DFT results

PBEsol+D3(BJ) run on Ag4BC (P4/mmm) (remark: doubtful: it includes the strain energy of another functional's geometry) finished: mixing enthalpy with respect to Fm-3m Ag2B and Fm-3m Ag2C = -3.994 meV/atom